Bi4MnSe7 [Cm] by r2SCAN+rVV10 => calculated electronic band gap 0.95 eV